{"formula": "Ti2N", "sg": "P42/mnm", "case": "Cl migration by the interstitial mechanism, at rest Cl takes a site of N and pushes that atom out, at the highest saddle for diffusion in three dimensions, Cl next to 6 Ti, host N displaced off the lattice sites", "xc": "DFT (r2SCAN)", "shortest Cl-Ti distance [Å]": 2.23, "distance of Cl from the nearest ideal N site (a vacated one) [Å]": 0.03}